DFT results

formula	symmetry	system	experiment	method	remark	result
tetragonal thorium manganese germanide (ThMn2Ge2)	I4/mmm, #139	-	-	r2SCAN	-	atomic volume 18.9 Å3/atom
rhombohedral silver aluminum titanium oxide (AgAlTi2O6)	R-3, #148	-	-	r2SCAN	-	atomic volume 11.0 Å3/atom
tetragonal Hf-Pb compound Hf2Pb	P4/nmm, #129	-	-	r2SCAN+rVV10	-	magnetic moment 0.12 μB per atom
L12 Pt3Ti(111) surface	-	-	-	PET-MAD, on a structure that it relaxed and DFT didn't	-	ΔE_ads of O* (MLFF energy, MLFF-optimised geometry) -0.30 eV; adsorption energy E_ads of CO (structure optimized and energy computed with a machine-learning interatomic potential) -1.42 eV; oxygen adsorption energy minus CO adsorption energy, relaxed and evaluated with a machine-learning interatomic potential 1.12 eV
Ag/Ge(110)	-	-	Ag on Ge: Schottky barrier for electrons = 0.54 eV (300 K, n-type)	our DFT code (r2SCAN)	-	electron barrier Φe 0.850 eV
monoclinic ThLaB2C2	P21/m, #11	-	-	r2SCAN	-	density ρ 7.20 g/cc; decomposition energy (negative if stable) 48 meV atom⁻¹; cohesive energy (E_coh) 6.73 eV atom⁻¹; DOS at the Fermi level 0.39 per eV per atom
ThGe2O6	P-31m	-	-	r2SCAN	-	atomic volume 11.9 Å3/atom
monoclinic RhB3S3	Cm, #8	-	-	HSE06	-	computed Eg 3.05 eV
rhombohedral ScAlB2O6	R-3, #148	neutral O vacancy defect, O-rich growth conditions	-	r2SCAN	-	E_f 7.03 eV
tetragonal Lu-Pd compound Lu4Pd3	I4/mmm, #139	H interstitial	-	r2SCAN	-	H binding energy (one added atom) 1.19 eV; effective volume of one added hydrogen atom -0.7 Å^3; change in total magnetization of the cell upon insertion of one H atom 0.00 Bohr magnetons
cation-first junction between Al3GaSb4 and underlying GaSb held at +0.9% strain	-	-	-	PBEsol	-	absolute strain in the barrier layer 0.334 %
tetragonal rubidium cobalt oxide (RbCoO2)	I-42d, #122	-	-	r2SCAN+U	-	atomic volume 16.1 Å3/atom
Mg2Ni4Cu2B	I4/mmm	-	-	r2SCAN	-	formation enthalpy -0.18 eV atom⁻¹
Nd4Ni2PbSb3	R3m	-	-	r2SCAN	4f moments left out	magnetic moment 0.00 μB per atom
Cs2CuSbBr6	R3m	-	-	HSE06	-	computed smallest valence-to-conduction band separation at the same k-point 2.74 eV
orthorhombic cesium sodium indium oxide (Cs2Na3InO4)	Ibam, #72	-	-	r2SCAN	-	density ρ 4.34 g/cc; decomposition energy (negative if stable) 45 meV atom⁻¹; cohesive energy (E_coh) 3.32 eV atom⁻¹
orthorhombic TaBaAsO5	Pnma, #62	-	-	r2SCAN	-	density ρ 6.26 g/cc; cohesive energy (E_coh) 6.04 eV atom⁻¹
tetragonal yttrium cobalt boride (YCo2B2)	I4/mmm, #139	(103) facet, non-spin-polarized	-	r2SCAN+rVV10	-	surface formation energy 2.49 J m-2
monoclinic TiInSBr5	Pc, #7	-	-	r2SCAN+rVV10	-	magnetic moment 0.00 μB per atom
rock-salt scandium antimonide(100) surface	Fm-3m, #225	-	-	r2SCAN+rVV10	-	WF 4.33 eV
orthorhombic AuRbB4N4	Pmm2, #25	-	-	r2SCAN+rVV10	-	formation enthalpy -1.13 eV atom⁻¹
CuGa	P-3m1	-	-	r2SCAN	-	magnetic moment 0.00 μB per atom
Pd3Zn/Rh(111) at −1% strain, 285 °C	-	-	-	RPBE	-	minimum exchange energy with the second layer 0.51 eV; Ead of CO -1.27 eV
ATO-type SiGeO4 containing 1 bridging NH groups	-	-	-	our DFT code (rVV10)	-	elastic modulus under isotropic strain 20.0 GPa; ε_static 4.54; density ρ 2.67 g/cc
FeB-type NiY(001) surface	-	non-spin-polarized	-	r2SCAN	-	surface formation energy 1.28 J m-2
trigonal magnesium indium zirconium nitride (MgInZr4N3)	P3m1, #156	-	-	r2SCAN	-	magnetic moment 0.04 μB per atom
1T-silicon disulfide	-	-	-	r2SCAN	-	magnetic moment 0.00 μB per atom
ZrO2: monoclinic ZrO2 with 3 O removed, in charge state +1, structure c5dd57	-	-	-	our DFT code (PBEsol)	-	total energy change from the initial state -0.27 eV
Mg3In6Sn2O16	R-3m	-	-	a learned potential, on a structure that the potential relaxed and DFT didn't	-	volume after relaxation with a machine-learning interatomic potential instead of DFT 13.06 Å3/atom; ΔEf with both energy and relaxation from an ML potential instead of DFT -2.044 eV atom⁻¹; MLIP energy above competing phases (MLIP-relaxed structure, no DFT relaxation) 163 meV atom⁻¹
GaSb, doped with 10^19.62 cm⁻³ Mg, grown at 400 °C with anion share 0.5	-	-	-	VASP (PBEsol)	-	log10 of the free hole concentration p in cm⁻³ 19.62; log10 of the compensating charge density in cm⁻³ 13.26; thermodynamic supersaturation 0.0393 eV
rhombohedral ZnCdSeS	R3m, #160	-	-	a fit to the RPA's screening (on r2SCAN's bands)	-	inverse screening length 1.23 Å⁻¹
hexagonal titanium platinum carbide (Ti3PtC2)	P63/mmc, #194	-	-	r2SCAN	-	atomic volume 12.1 Å3/atom